Calculated properties

Q: What does ωB97M-V//ωB97X-D3(BJ) give for the gas-phase ion-pair formation e⁻ + SiOClBr → SiClBr⁺ + O⁻ + e⁻ (remark: not checked against measurements)?
A: The thermochemical threshold at 0 K is 13.32 eV.

Q: What does ωB97M-V//ωB97X-D3(BJ) give for the gas-phase dissociative ionization e⁻ + AlMe(OH) → Al(OH) + CH3⁺ + 2 e⁻ (remark: not checked against measurements)?
A: The thermochemical threshold at 0 K is 11.00 eV.

Task: estimate the PBE0-D3(BJ)//ωB97X-D3(BJ) result for the dissociative (e,2e) ionization of gas-phase ZrF4(AsH3) to AsH3⁺ and neutral ZrF4 (remark: not checked against measurements).
Answer: thermochemical threshold at 0 K 9.98 eV

Q: What does B2GP-PLYP-D3(BJ)//ωB97X-D3(BJ) give for the gas-phase ion-pair formation e⁻ + NtBu → tBu⁻ + N⁺ + e⁻ (parent molecule: tert-butylnitrene) (remark: not checked against measurements)?
A: The thermochemical threshold at 0 K is 17.61 eV.

Q: What does PBE0-D3(BJ)//ωB97X-D3(BJ) give for the gas-phase dissociative ionization e⁻ + AlCl3(py) → AlCl2(py)⁺ + Cl + 2 e⁻ (py: pyridine) (remark: not checked against measurements)?
A: The thermochemical threshold at 0 K is 10.79 eV.

Q: What does r²SCAN-D4//ωB97X-D3(BJ) give for the gas-phase dissociative electron attachment e⁻ + NEt → H2CN⁻ + CH3 (parent molecule: ethylnitrene) (remark: not checked against measurements)?
A: The thermochemical threshold at 0 K is 0.49 eV.

Task: estimate the ωB97M-V//ωB97X-D3(BJ) result for the gas-phase dissociative electron attachment e⁻ + HfF4(py) → HfF3(py)⁻ (rearranged) + F (py: pyridine) (remark: not checked against measurements).
Answer: thermochemical threshold at 0 K 5.02 eV

Q: What does B2GP-PLYP-D3(BJ)//ωB97X-D3(BJ) give for gas-phase dissociative attachment (e + Pb(OH)3 → OH⁻ + Pb(OH)2) (remark: not checked against measurements)?
A: The thermochemical threshold at 0 K is -0.93 eV.

Task: estimate the ωB97M-V//ωB97X-D3(BJ) result for electron-impact cracking of TiF3(NH2) gas to TiF2(NH2)⁺ + F + 2e⁻ (remark: not checked against measurements).
Answer: thermochemical threshold at 0 K 13.85 eV

Q: What does r²SCAN-D4//ωB97X-D3(BJ) give for the dipolar dissociation (DD) channel e⁻ + WBr6 → Br⁻ + [WBr5]⁺ + e⁻ (gas phase) (remark: not checked against measurements)?
A: The thermochemical threshold at 0 K is 6.39 eV.

Task: estimate the CCSD(T)//ωB97X-D3(BJ) result for the gas-phase dissociative ionization e⁻ + BCl(PH3) → BCl⁺ + PH3 + 2 e⁻ (remark: not checked against measurements; a ground state's spin is unsure; the neutral has a lower form).
Answer: thermochemical threshold at 0 K 10.00 eV

Q: What does ωB97M-V//ωB97X-D3(BJ) give for the gas-phase dissociative electron attachment e⁻ + H3PO4 → HOPO2OH + H⁻ (parent molecule: phosphoric acid) (remark: not checked against measurements)?
A: The thermochemical threshold at 0 K is 4.07 eV.

Task: estimate the ωB97M-V//ωB97X-D3(BJ) result for the gas-phase dissociative electron attachment e⁻ + SiH3(OiPr) → SiH3 + OiPr⁻ (remark: not checked against measurements).
Answer: thermochemical threshold at 0 K 3.03 eV

Q: What does B2GP-PLYP-D3(BJ)//ωB97X-D3(BJ) give for the gas-phase dissociative electron attachment e⁻ + AlH(nBu) → Al(nBu) + H⁻ (remark: not checked against measurements)?
A: The thermochemical threshold at 0 K is 1.48 eV.

Q: What does CCSD(T)//ωB97X-D3(BJ) give for the dipolar dissociation (DD) channel e⁻ + LaOBr → O⁻ + [LaBr]⁺ + e⁻ (gas phase) (remark: not checked against measurements)?
A: The thermochemical threshold at 0 K is 12.12 eV.

Task: estimate the r²SCAN-D4//ωB97X-D3(BJ) result for the gas-phase dissociative ionization e⁻ + ZnCl(OMe) → Zn(OMe) + Cl⁺ + 2 e⁻ (remark: not checked against measurements).
Answer: thermochemical threshold at 0 K 17.43 eV

Q: What does CCSD(T)//ωB97X-D3(BJ) give for the gas-phase dissociative ionization e⁻ + Zr(NEt2) → Zr⁺ + NEt2 + 2 e⁻ (remark: not checked against measurements; a ground state's spin is unsure; an atom's spin-orbit lowering may be too small)?
A: The thermochemical threshold at 0 K is 10.23 eV.

Q: What does r²SCAN-D4//ωB97X-D3(BJ) give for the gas-phase dissociative ionization e⁻ + S(OMe)2 → S(OMe)⁺ + OCH3 + 2 e⁻ (remark: not checked against measurements)?
A: The thermochemical threshold at 0 K is 11.28 eV.

Q: What does PBE0-D3(BJ)//ωB97X-D3(BJ) give for the gas-phase dissociative ionization e⁻ + Sb(vinyl)Cl2 → Sb(vinyl)Cl + Cl⁺ + 2 e⁻ (remark: not checked against measurements)?
A: The thermochemical threshold at 0 K is 16.30 eV.

Task: estimate the B2GP-PLYP-D3(BJ)//ωB97X-D3(BJ) result for electron-impact cracking of MnH2 gas to MnH⁺ + H + 2e⁻ (remark: not checked against measurements).
Answer: thermochemical threshold at 0 K 9.90 eV

Q: What does CCSD(T)//ωB97X-D3(BJ) give for the gas-phase dissociative electron attachment e⁻ + AlMe(PH3) → Al(PH3) + CH3⁻ (remark: not checked against measurements)?
A: The thermochemical threshold at 0 K is 2.81 eV.

Q: What does PBE0-D3(BJ)//ωB97X-D3(BJ) give for the gas-phase ion-pair formation e⁻ + MoCpF → MoCp⁺ + F⁻ + e⁻ (remark: not checked against measurements)?
A: The thermochemical threshold at 0 K is 8.95 eV.

Task: estimate the PBE0-D3(BJ)//ωB97X-D3(BJ) result for the reaction Mo(SiH3)F5(g) + e⁻ → Mo(SiH3)F4(g) + F⁻(g) (remark: not checked against measurements).
Answer: thermochemical threshold at 0 K 0.21 eV

Q: What does B2GP-PLYP-D3(BJ)//ωB97X-D3(BJ) give for the dissociative (e,2e) ionization of gas-phase SiF2(NH3) to NH3⁺ and neutral SiF2 (remark: not checked against measurements)?
A: The thermochemical threshold at 0 K is 10.69 eV.

Q: What does PBE0-D3(BJ)//ωB97X-D3(BJ) give for the electron-capture-induced dissociation of vapor-phase In(AsH3) into AsH3 and In⁻ (remark: not checked against measurements; an atom's spin-orbit lowering may be too small)?
A: The thermochemical threshold at 0 K is -0.27 eV.

Q: What does PBE0-D3(BJ)//ωB97X-D3(BJ) give for the gas-phase ion-pair formation e⁻ + Ga(NEt2)2 → Ga(NEt2)⁺ + NEt2⁻ + e⁻ (remark: not checked against measurements)?
A: The thermochemical threshold at 0 K is 7.50 eV.

Q: What does B2GP-PLYP-D3(BJ)//ωB97X-D3(BJ) give for the gas-phase dissociative electron attachment e⁻ + GeMe3(OtBu) → GeMe2(OtBu)⁻ + CH3 (remark: not checked against measurements)?
A: The thermochemical threshold at 0 K is 1.81 eV.

Task: estimate the CCSD(T)//ωB97X-D3(BJ) result for gas-phase dissociative attachment (e + VO2(OH) → OH⁻ + VO2) (remark: not checked against measurements; some of this molecule's thresholds have a large triples correction).
Answer: thermochemical threshold at 0 K 3.11 eV

Q: What does ωB97M-V//ωB97X-D3(BJ) give for dissociative electron capture by gaseous Nb(O)H3 to give NbH3⁻ and atomic oxygen (remark: not checked against measurements; unsure, as CCSD(T) disagrees)?
A: The thermochemical threshold at 0 K is 6.44 eV.

Q: What does B2GP-PLYP-D3(BJ)//ωB97X-D3(BJ) give for the gas-phase dissociative electron attachment e⁻ + BH2(OEt) → BH2 + OEt⁻ (remark: not checked against measurements)?
A: The thermochemical threshold at 0 K is 4.35 eV.

Task: estimate the PBE0-D3(BJ)//ωB97X-D3(BJ) result for electron-attachment-induced dissociation of gaseous ScCl into Cl⁻ and a neutral scandium atom (remark: not checked against measurements; a ground state's spin is unsure).
Answer: thermochemical threshold at 0 K 1.12 eV

Q: What does B2GP-PLYP-D3(BJ)//ωB97X-D3(BJ) give for the gas-phase ion-pair formation e⁻ + Hf(NEt2)2 → Hf(NEt2)⁺ + NEt2⁻ + e⁻ (remark: not checked against measurements)?
A: The thermochemical threshold at 0 K is 8.90 eV.